Relaxed structures from a DFT study of interstitial Li at the Ga core of the Lomer edge dislocation in GaP (F-43m)

They can include metastable forms and reference structures, such as a clean host or a free molecule. Learned potentials proposed many of the starting structures, and made any amorphous part.

The defect in the dipole's cell (Ga280LiP280, charge -1), relaxed in r2SCAN:
561
Lattice="19.1433 -19.3605 -1.9294 19.1434 19.3605 1.9258 0 0 15.4207" pbc="T T T"
Ga 19.156 -17.297 -0.002
P 21.177 -15.917 -0.002
P 17.373 -15.842 -0.001
Ga 19.665 -11.759 -0.001
Ga 23.492 -11.806 -0.001
Ga 15.909 -11.669 -0.001
Ga 12.145 -11.513 -0.001
P 25.491 -10.47 -0.003
P 21.601 -10.379 -0.001
P 10.207 -10.256 0
P 14.075 -10.26 -0.001
P 17.821 -10.331 -0.001
Ga 8.291 -6.418 0.001
Ga 12.123 -6.418 0.001
Ga 15.879 -6.308 -0.001
Ga 19.608 -6.219 -0.001
Ga 23.47 -6.206 -0.002
Ga 27.393 -6.147 -0.002
Ga 31.309 -6.148 -0.002
P 10.207 -5.165 0.006
P 6.458 -5.023 0.001
P 13.957 -5.023 0.001
P 17.666 -4.841 0
P 21.483 -4.827 -0.002
P 25.372 -4.777 -0.001
P 33.329 -4.776 -0.004
P 29.351 -4.699 -0.002
Ga 8.997 -1.18 0.005
Ga 11.419 -1.18 0.005
Ga 5.301 -0.793 0.006
Ga 15.114 -0.794 0.005
Ga 1.448 -0.712 0.001
Ga 18.968 -0.712 -0.001
Ga 22.855 -0.667 -0.001
Ga 35.847 -0.666 -0.004
Ga 26.779 -0.586 -0.003
Ga 31.919 -0.585 -0.003
P 18.775 -18.643 1.925
Ga 17.595 -14.492 1.926
Ga 21.391 -14.55 1.925
P 23.403 -13.204 1.925
P 19.551 -13.122 1.926
P 15.835 -12.991 1.926
Ga 10.207 -8.967 1.927
Ga 14.07 -8.969 1.927
Ga 17.829 -8.992 1.926
Ga 21.61 -8.99 1.926
Ga 25.489 -9.036 1.925
P 8.272 -7.704 1.929
P 12.142 -7.704 1.929
P 15.948 -7.622 1.927
P 19.696 -7.588 1.926
P 23.542 -7.613 1.926
P 27.414 -7.585 1.925
Ga 10.207 -3.878 1.928
Ga 6.572 -3.712 1.927
Ga 13.843 -3.712 1.927
Ga 17.483 -3.482 1.927
Ga 21.308 -3.45 1.926
Ga 25.25 -3.372 1.926
Ga 33.451 -3.371 1.924
Ga 29.35 -3.253 1.925
P 8.45 -2.425 1.927
P 11.965 -2.426 1.927
P 4.908 -2.131 1.931
P 15.507 -2.131 1.93
P 19.299 -2.063 1.926
P 23.163 -2.034 1.927
P 35.539 -2.033 1.924
P 27.169 -1.927 1.925
P 31.531 -1.927 1.925
Ga 7.849 1.837 1.934
Ga 12.567 1.837 1.933
Ga 3.874 2.016 1.93
Ga 16.542 2.016 1.928
Ga 20.402 2.063 1.927
Ga 24.157 2.128 1.925
Ga 34.542 2.127 1.925
Ga 27.698 2.558 1.927
Ga 31 2.557 1.923
P 10.208 2.975 1.931
P 5.984 3.331 1.929
P 14.431 3.331 1.928
P 18.381 3.444 1.927
P 22.183 3.519 1.925
P 25.757 3.769 1.926
P 32.942 3.768 1.924
P 29.349 4.109 1.925
Ga 8.27 7.414 1.929
Ga 12.145 7.414 1.929
Ga 16.066 7.554 1.928
Ga 19.892 7.603 1.926
Ga 23.647 7.692 1.926
Ga 27.412 7.848 1.925
P 10.208 8.871 1.927
P 14.067 8.891 1.927
P 17.956 8.982 1.926
P 21.736 9.03 1.926
P 25.481 9.101 1.926
Ga 19.95 13.142 1.927
Ga 23.68 13.053 1.926
Ga 16.088 13.156 1.927
P 18.075 14.534 1.927
P 21.892 14.52 1.927
Ga 19.156 -17.297 3.852
P 21.177 -15.917 3.852
P 17.373 -15.842 3.854
Ga 19.665 -11.758 3.853
Ga 23.492 -11.806 3.851
Ga 15.91 -11.67 3.853
Ga 12.145 -11.513 3.854
P 25.491 -10.47 3.852
P 21.601 -10.379 3.853
P 10.207 -10.256 3.854
P 14.076 -10.261 3.854
P 17.821 -10.331 3.854
Ga 8.294 -6.412 3.855
Ga 12.121 -6.412 3.854
Ga 15.878 -6.306 3.854
Ga 19.607 -6.218 3.853
Ga 23.47 -6.206 3.852
Ga 27.393 -6.147 3.852
Ga 31.309 -6.147 3.852
P 10.207 -5.157 3.855
P 6.458 -5.02 3.855
P 13.957 -5.021 3.854
P 17.666 -4.84 3.854
P 21.483 -4.827 3.853
P 25.372 -4.777 3.854
P 33.329 -4.776 3.851
P 29.351 -4.699 3.852
Ga 8.997 -1.185 3.855
Ga 11.419 -1.185 3.855
Ga 5.311 -0.788 3.855
Ga 15.105 -0.788 3.854
Ga 1.451 -0.711 3.856
Ga 18.965 -0.711 3.853
Ga 22.854 -0.667 3.854
Ga 35.848 -0.666 3.851
Ga 26.779 -0.586 3.852
Ga 31.919 -0.585 3.853
P 7.42 0.513 3.855
P 12.995 0.513 3.854
P 3.511 0.668 3.856
P 16.905 0.669 3.853
P 20.784 0.717 3.854
P 24.654 0.808 3.853
P 34.047 0.807 3.852
P 28.232 1.285 3.854
P 30.467 1.285 3.851
Ga 10.208 4.454 3.854
Ga 6.148 4.718 3.855
Ga 14.267 4.718 3.854
Ga 18.167 4.811 3.855
Ga 21.961 4.87 3.853
Ga 25.657 5.087 3.853
Ga 33.042 5.087 3.852
Ga 29.35 5.352 3.853
P 8.248 5.963 3.855
P 12.167 5.963 3.854
P 16.155 6.157 3.854
P 20.006 6.241 3.853
P 23.72 6.371 3.853
P 27.419 6.568 3.853
P 31.281 6.568 3.853
Ga 10.208 10.32 3.854
Ga 14.069 10.324 3.855
Ga 17.947 10.371 3.853
Ga 21.729 10.369 3.854
Ga 25.488 10.392 3.854
P 16.015 11.749 3.854
P 23.61 11.739 3.854
P 12.144 11.775 3.855
P 19.861 11.773 3.854
Ga 18.251 15.912 3.854
Ga 22.076 15.879 3.855
P 20.26 17.298 3.854
P 18.773 -18.643 5.78
Ga 17.594 -14.492 5.781
Ga 21.39 -14.55 5.779
P 23.401 -13.202 5.779
P 19.551 -13.121 5.781
P 15.835 -12.991 5.781
Ga 10.207 -8.967 5.782
Ga 14.07 -8.969 5.781
Ga 17.829 -8.992 5.781
Ga 21.61 -8.99 5.781
Ga 25.489 -9.035 5.779
P 8.272 -7.704 5.78
P 12.142 -7.704 5.78
P 15.948 -7.622 5.781
P 19.696 -7.588 5.781
P 23.542 -7.612 5.78
P 27.414 -7.585 5.78
Ga 10.207 -3.878 5.782
Ga 6.572 -3.712 5.782
Ga 13.844 -3.712 5.782
Ga 17.483 -3.482 5.78
Ga 21.308 -3.45 5.78
Ga 25.25 -3.372 5.781
Ga 33.45 -3.371 5.779
Ga 29.35 -3.253 5.78
P 8.45 -2.425 5.783
P 11.965 -2.426 5.783
P 4.908 -2.131 5.779
P 15.507 -2.131 5.778
P 19.299 -2.063 5.78
P 23.163 -2.034 5.781
P 35.538 -2.033 5.778
P 27.169 -1.927 5.78
P 31.531 -1.927 5.78
Ga 7.849 1.837 5.775
Ga 12.567 1.837 5.775
Ga 3.874 2.016 5.781
Ga 16.542 2.016 5.779
Ga 20.402 2.063 5.781
Ga 24.157 2.128 5.78
Ga 34.542 2.127 5.78
Ga 27.698 2.558 5.782
Ga 31 2.558 5.778
P 10.208 2.975 5.778
P 5.984 3.331 5.781
P 14.431 3.331 5.78
P 18.381 3.444 5.782
P 22.183 3.52 5.781
P 25.757 3.769 5.781
P 32.942 3.768 5.78
P 29.349 4.109 5.78
Ga 8.27 7.414 5.78
Ga 12.145 7.414 5.779
Ga 16.066 7.554 5.781
Ga 19.892 7.604 5.78
Ga 23.647 7.692 5.781
Ga 27.412 7.848 5.78
P 10.207 8.871 5.782
P 14.067 8.891 5.783
P 17.956 8.982 5.781
P 21.736 9.031 5.781
P 25.481 9.1 5.781
Ga 19.951 13.143 5.781
Ga 23.681 13.055 5.781
Ga 16.088 13.156 5.781
P 18.075 14.534 5.782
P 21.892 14.52 5.781
Ga 19.152 -17.298 7.708
P 21.17 -15.915 7.708
P 17.371 -15.842 7.709
Ga 19.665 -11.758 7.708
Ga 23.492 -11.805 7.706
Ga 15.909 -11.669 7.708
Ga 12.145 -11.513 7.709
P 25.49 -10.468 7.706
P 21.6 -10.379 7.708
P 10.207 -10.256 7.709
P 14.075 -10.26 7.709
P 17.821 -10.331 7.708
Ga 8.291 -6.418 7.708
Ga 12.123 -6.418 7.708
Ga 15.879 -6.309 7.709
Ga 19.608 -6.219 7.708
Ga 23.47 -6.206 7.708
Ga 27.393 -6.147 7.708
Ga 31.309 -6.148 7.707
P 10.207 -5.166 7.704
P 6.458 -5.023 7.708
P 13.957 -5.023 7.708
P 17.666 -4.841 7.707
P 21.483 -4.828 7.708
P 25.372 -4.777 7.709
P 33.329 -4.776 7.706
P 29.351 -4.699 7.708
Ga 8.997 -1.18 7.705
Ga 11.419 -1.18 7.705
Ga 5.3 -0.794 7.704
Ga 15.115 -0.794 7.703
Ga 1.447 -0.712 7.709
Ga 18.968 -0.712 7.707
Ga 22.855 -0.667 7.709
Ga 35.847 -0.666 7.706
Ga 26.78 -0.586 7.707
Ga 31.919 -0.585 7.708
P 7.41 0.508 7.697
P 13.005 0.508 7.697
P 3.506 0.668 7.709
P 16.909 0.669 7.706
P 20.786 0.716 7.709
P 24.655 0.808 7.708
P 34.046 0.807 7.708
P 28.232 1.285 7.709
P 30.467 1.285 7.706
Ga 10.208 4.465 7.678
Ga 6.145 4.72 7.702
Ga 14.27 4.72 7.701
Ga 18.168 4.811 7.708
Ga 21.962 4.87 7.708
Ga 25.657 5.087 7.708
Ga 33.042 5.087 7.707
Ga 29.35 5.352 7.708
P 8.246 5.963 7.711
P 12.169 5.964 7.71
P 16.157 6.158 7.709
P 20.006 6.241 7.708
P 23.721 6.371 7.709
P 27.419 6.568 7.708
P 31.281 6.568 7.708
Ga 10.208 10.321 7.708
Ga 14.07 10.326 7.709
Ga 17.947 10.371 7.708
Ga 21.729 10.369 7.708
Ga 25.487 10.392 7.707
P 16.016 11.749 7.709
P 23.61 11.739 7.708
P 12.144 11.776 7.709
P 19.861 11.773 7.708
Ga 18.25 15.912 7.709
Ga 22.076 15.878 7.707
P 20.26 17.298 7.708
P 18.774 -18.644 9.636
Ga 17.593 -14.492 9.637
Ga 21.388 -14.549 9.635
P 23.399 -13.2 9.635
P 19.55 -13.12 9.637
P 15.835 -12.99 9.636
Ga 10.207 -8.968 9.637
Ga 14.07 -8.97 9.637
Ga 17.83 -8.993 9.636
Ga 21.611 -8.991 9.636
Ga 25.489 -9.035 9.635
P 8.272 -7.705 9.637
P 12.142 -7.705 9.636
P 15.949 -7.624 9.636
P 19.697 -7.588 9.636
P 23.542 -7.613 9.636
P 27.414 -7.584 9.635
Ga 10.207 -3.897 9.632
Ga 6.567 -3.722 9.638
Ga 13.849 -3.722 9.638
Ga 17.486 -3.487 9.636
Ga 21.309 -3.451 9.636
Ga 25.251 -3.372 9.636
Ga 33.45 -3.371 9.634
Ga 29.35 -3.253 9.635
P 8.452 -2.438 9.624
P 11.963 -2.439 9.624
P 4.908 -2.136 9.631
P 15.507 -2.136 9.63
P 19.299 -2.064 9.635
P 23.163 -2.034 9.637
P 35.538 -2.033 9.634
P 27.169 -1.928 9.635
P 31.531 -1.928 9.635
Ga 7.783 1.835 9.612
Ga 12.631 1.835 9.612
Ga 3.86 2.014 9.635
Ga 16.555 2.014 9.633
Ga 20.406 2.062 9.636
Ga 24.158 2.128 9.635
Ga 34.541 2.127 9.635
Ga 27.698 2.558 9.637
Ga 31 2.557 9.634
P 10.208 2.993 9.636
P 5.959 3.345 9.637
P 14.455 3.344 9.636
P 18.388 3.446 9.637
P 22.185 3.52 9.636
P 25.757 3.769 9.636
P 32.941 3.769 9.635
P 29.349 4.109 9.635
Ga 8.269 7.419 9.635
Ga 12.146 7.419 9.635
Ga 16.066 7.555 9.636
Ga 19.892 7.603 9.635
Ga 23.647 7.692 9.636
Ga 27.412 7.848 9.635
P 10.207 8.873 9.637
P 14.068 8.893 9.637
P 17.957 8.983 9.636
P 21.736 9.031 9.636
P 25.481 9.101 9.635
Ga 19.95 13.142 9.636
Ga 23.68 13.052 9.636
Ga 16.088 13.156 9.637
P 18.075 14.534 9.636
P 21.892 14.52 9.634
Ga 19.152 -17.297 11.564
P 21.17 -15.915 11.563
P 17.371 -15.842 11.564
Ga 19.665 -11.758 11.565
Ga 23.492 -11.805 11.565
Ga 15.909 -11.67 11.564
Ga 12.145 -11.513 11.565
P 25.49 -10.468 11.563
P 21.6 -10.379 11.565
P 10.207 -10.255 11.565
P 14.076 -10.261 11.564
P 17.821 -10.331 11.564
Ga 8.293 -6.419 11.565
Ga 12.122 -6.419 11.565
Ga 15.881 -6.311 11.564
Ga 19.609 -6.22 11.564
Ga 23.471 -6.206 11.563
Ga 27.393 -6.147 11.563
Ga 31.309 -6.147 11.563
P 10.207 -5.163 11.565
P 6.456 -5.026 11.565
P 13.959 -5.027 11.565
P 17.667 -4.842 11.564
P 21.483 -4.828 11.563
P 25.372 -4.777 11.564
P 33.329 -4.776 11.562
P 29.351 -4.699 11.563
Ga 8.966 -1.247 11.565
Ga 11.45 -1.248 11.565
Ga 5.282 -0.815 11.565
Ga 15.133 -0.814 11.564
Ga 1.446 -0.714 11.566
Ga 18.969 -0.715 11.564
Ga 22.855 -0.668 11.564
Ga 35.847 -0.667 11.562
Ga 26.779 -0.586 11.563
Ga 31.919 -0.586 11.563
P 7.422 0.515 11.565
P 12.994 0.514 11.565
P 3.509 0.67 11.566
P 16.906 0.671 11.564
P 20.785 0.716 11.565
P 24.654 0.808 11.563
P 34.046 0.807 11.563
Li 10.208 1.217 11.562
P 28.232 1.285 11.565
P 30.466 1.284 11.561
Ga 10.209 4.49 11.564
Ga 6.143 4.726 11.566
Ga 14.272 4.726 11.564
Ga 18.17 4.811 11.565
Ga 21.963 4.87 11.563
Ga 25.658 5.088 11.563
Ga 33.042 5.087 11.562
Ga 29.35 5.353 11.563
P 8.242 5.972 11.565
P 12.174 5.973 11.565
P 16.159 6.161 11.565
P 20.007 6.242 11.564
P 23.721 6.371 11.564
P 27.419 6.568 11.563
P 31.281 6.568 11.563
Ga 10.208 10.322 11.565
Ga 14.069 10.326 11.565
Ga 17.947 10.371 11.563
Ga 21.728 10.368 11.564
Ga 25.487 10.391 11.563
P 16.016 11.749 11.564
P 23.609 11.738 11.563
P 12.145 11.776 11.565
P 19.861 11.773 11.564
Ga 18.25 15.911 11.564
Ga 22.072 15.874 11.563
P 20.26 17.297 11.563
P 18.773 -18.643 13.491
Ga 17.594 -14.492 13.492
Ga 21.39 -14.55 13.492
P 23.401 -13.202 13.492
P 19.551 -13.121 13.492
P 15.835 -12.991 13.492
Ga 10.207 -8.968 13.493
Ga 14.07 -8.97 13.492
Ga 17.829 -8.993 13.492
Ga 21.611 -8.99 13.492
Ga 25.489 -9.035 13.491
P 8.272 -7.705 13.494
P 12.142 -7.705 13.493
P 15.949 -7.624 13.493
P 19.697 -7.588 13.492
P 23.542 -7.612 13.491
P 27.414 -7.584 13.491
Ga 10.207 -3.896 13.498
Ga 6.567 -3.722 13.492
Ga 13.849 -3.722 13.492
Ga 17.486 -3.487 13.492
Ga 21.309 -3.451 13.491
Ga 25.251 -3.372 13.492
Ga 33.45 -3.371 13.49
Ga 29.35 -3.253 13.491
P 8.452 -2.438 13.506
P 11.963 -2.439 13.507
P 4.908 -2.135 13.499
P 15.507 -2.135 13.498
P 19.299 -2.064 13.492
P 23.163 -2.034 13.492
P 35.539 -2.033 13.489
P 27.169 -1.927 13.491
P 31.531 -1.928 13.491
Ga 7.785 1.836 13.518
Ga 12.63 1.835 13.517
Ga 3.86 2.014 13.497
Ga 16.555 2.014 13.495
Ga 20.406 2.062 13.493
Ga 24.158 2.128 13.491
Ga 34.541 2.127 13.49
Ga 27.698 2.558 13.492
Ga 31 2.558 13.489
P 10.208 2.992 13.493
P 5.96 3.345 13.493
P 14.455 3.345 13.492
P 18.388 3.446 13.493
P 22.185 3.52 13.491
P 25.757 3.77 13.491
P 32.941 3.769 13.49
P 29.349 4.11 13.49
Ga 8.269 7.419 13.495
Ga 12.146 7.419 13.495
Ga 16.066 7.555 13.494
Ga 19.892 7.603 13.492
Ga 23.647 7.692 13.492
Ga 27.412 7.848 13.491
P 10.207 8.873 13.493
P 14.069 8.893 13.494
P 17.957 8.983 13.492
P 21.736 9.031 13.491
P 25.481 9.1 13.491
Ga 23.677 13.05 13.491
Ga 19.949 13.141 13.492
Ga 16.088 13.156 13.492
P 18.075 14.534 13.492
P 21.891 14.519 13.491
P 7.411 0.508 15.432
P 13.005 0.508 15.432
P 3.506 0.668 15.423
P 16.909 0.669 15.421
P 20.786 0.716 15.42
P 24.655 0.808 15.418
P 34.046 0.807 15.418
P 28.232 1.285 15.42
P 30.466 1.285 15.416
Ga 6.145 4.72 15.429
Ga 14.27 4.72 15.428
Ga 18.168 4.811 15.421
Ga 21.962 4.87 15.419
Ga 25.657 5.087 15.419
Ga 33.042 5.087 15.418
Ga 29.35 5.353 15.418
P 8.246 5.964 15.419
P 12.169 5.964 15.419
P 16.157 6.159 15.421
P 20.006 6.241 15.419
P 23.721 6.371 15.419
P 27.419 6.568 15.418
P 31.281 6.568 15.418
Ga 10.208 10.321 15.421
Ga 14.07 10.326 15.422
Ga 17.947 10.371 15.42
Ga 21.728 10.368 15.42
Ga 25.487 10.391 15.419
P 16.016 11.75 15.42
P 23.609 11.738 15.419
P 12.144 11.776 15.42
P 19.861 11.773 15.42
Ga 18.25 15.911 15.42
Ga 22.072 15.874 15.42
P 20.26 17.297 15.42
Ga 10.208 4.466 15.452
